First-principles data

r2SCAN predicts that NaBrO2 in P21/c has a me* (4° from [100]) of 0.73 mₑ, an effective mass of electrons along the crystallographic b axis of 2.4 mₑ and an electron effective mass at 4° from c* of 6.6 mₑ.
r2SCAN gives orthorhombic HgCdGeO4 in Cmcm, no. 63 a c-axis electron effective mass of 0.18 mₑ, an effective mass of electrons along the crystallographic b axis of 0.36 mₑ and an electron m* (∥ a) of 0.37 mₑ.
r²SCAN+rVV10 predicts that orthorhombic Cs3AcO3 in Imma, no. 74 has a c-axis electron effective mass of 0.41 mₑ, an effective mass of electrons along the crystallographic b axis of 0.42 mₑ and an electron m* (∥ a) of 0.50 mₑ.
r²SCAN+U gives trigonal SrMoF6 in P312, no. 149 a c-axis electron effective mass of 4.8 mₑ.
r2SCAN gives orthorhombic AgVSe2 in Pbcm, no. 57 a c-axis electron effective mass of 0.51 mₑ, an effective mass of electrons along the crystallographic b axis of 1.3 mₑ and an electron m* (∥ a) of 3.3 mₑ.
r2SCAN predicts that orthorhombic In3AsO7 in C2221, no. 20 has a c-axis electron effective mass of 0.21 mₑ, an electron m* (∥ a) of 0.21 mₑ and an effective mass of electrons along the crystallographic b axis of 0.22 mₑ.
r2SCAN gives tetragonal CuGaSnS4 in I-4, no. 82 an ab-plane effective electron mass of 0.23 mₑ and a c-axis electron effective mass of 0.31 mₑ.
r²SCAN+rVV10 predicts that rhombohedral Y3Ag4InS8 in R-3m, no. 166 has an ab-plane effective electron mass of 0.21 mₑ and a c-axis electron effective mass of 0.34 mₑ.
r2SCAN predicts that Zr3SiO8 in I-42m has an ab-plane effective electron mass of 1.6 mₑ and a c-axis electron effective mass of 5.5 mₑ.
r²SCAN+rVV10 predicts that tetragonal NaHg2TcO4 in I-4m2, no. 119 has an ab-plane effective electron mass of 9.7 mₑ and a c-axis electron effective mass of 4.2 mₑ.
r2SCAN predicts that triclinic TlInAs2O7 in P-1, no. 2 has an effective mass of electrons at an angle of 17° to the crystallographic b axis of 1.2 mₑ, an electron effective mass at 19° from c* of 2.2 mₑ and an effective mass of conduction electrons along a direction inclined 10° to the reciprocal lattice vector a* of 4.4 mₑ.
r2SCAN predicts that tetragonal CsK2CdH5 in I4/mcm, no. 140 has an ab-plane effective electron mass of 0.60 mₑ and a c-axis electron effective mass of 0.59 mₑ.
r2SCAN predicts that NaMgAl(SO4)3 in R3c has an ab-plane effective electron mass of 0.53 mₑ and a c-axis electron effective mass of 0.56 mₑ.
r2SCAN predicts that rhombohedral Rb2Np3HfO12 in R-3m, no. 166 has an ab-plane effective electron mass of 2.1 mₑ.
r2SCAN predicts that orthorhombic LiGaH4 (lithium gallium hydride) in Cmcm, no. 63 has a c-axis electron effective mass of 0.45 mₑ, an effective mass of electrons along the crystallographic b axis of 0.52 mₑ and an electron m* (∥ a) of 1.2 mₑ.
r²SCAN+U predicts that orthorhombic MnInGaO4 in Imma, no. 74 has an electron m* (∥ a) of 0.25 mₑ, a c-axis electron effective mass of 0.26 mₑ and an effective mass of electrons along the crystallographic b axis of 0.27 mₑ.